## Cr1 Mn4 Se8 [No. 166], Co substitutional on Mn (CoMn) (site 1 of 2), 1 in 8
HISS results
net spin magnetic moment per cell: 32 Bohr magnetons
maximum local spin moment: 4.513 Bohr magnetons

## Al6 As3 In1 P4 [No. 160], neutral interstitial H (H_i), 42-atom cell
N12 results
calculated widest gap in the density of states around E_F: 1.609 eV
calculated gap between the highest occupied and lowest unoccupied levels: 0.000 eV

## Ca1 Cs2 S2 Se2 Zn2 [No. 12]
r2SCAN+SOC results
remark: doubtful
hole effective mass (harmonic mean over directions): 0.760 m0

## ordered ZnSe0.75Te0.25 [No. 121], neutral Se antisite on the Te site (SeTe), 32-atom cell, from the pure elements
HSE06 results
remark: doubtful: it includes the strain energy of another functional's geometry
ΔE_f: -0.62 eV

## As2 Ge3 P1 [No. 12], neutral Ge vacancy (VGe) (next to 3 As and 1 Ge), 36-atom cell
PBEsol results
remark: doubtful: the cell, or its vacuum, may be too small for this result
calculated gap between the highest occupied and lowest unoccupied levels: 0.000 eV

## Ga2 Hf2 Ti1 [No. 127]
PBEsol results
magnetic moment per atom: 0.18 μB per atom

## (110) Br6 K2 Ru1 surface [No. 12], 11.7 Å film
BLYP results
density of states within about 0.2 eV of the Fermi energy: 0.707 states/eV per atom
spin polarisation near the Fermi level: -100 %
maximum local spin moment: 1.289 Bohr magnetons

## S8 Ta1 W3 [No. 44], As substitutional on S (AsS) (site 4 of 4), 1 in 16
r2SCAN+D3(BJ) results
energy of substitution: 2.33 eV

## Co3 Rh1 Y2 [No. 166]
WC results
remark: not the ground state
magnetic moment per atom: 0.38 μB per atom

## Ni1 Pd2 Zn1 [No. 225], Au substitutional on Pd (AuPd), 1 in 16
optB86b-vdW results
density of states within about 0.4 eV of the Fermi energy: 1.255 states/eV per atom
spin polarisation near the Fermi level: -34.44 %
net spin magnetic moment per cell: 3.328 Bohr magnetons
maximum local spin moment: 0.381 Bohr magnetons

## Pt2 Sr1 Zr1 [No. 123]
PBEsol results
density of states within about 0.2 eV of the Fermi energy: 0.549 states/eV per atom
mean carrier speed at the Fermi energy: 4.771 10⁵ m/s
VRH shear modulus G: 38.13 GPa
Hill Young's modulus E_H: 101.2 GPa
elastic stiffness constant C11: 151.2 GPa
elastic stiffness constant C12: 86.45 GPa

## (010) Al1 As1 Ga2 Te3 surface [No. 8], 8.2 Å film
MS0 results
ionization potential (IP): 5.49 eV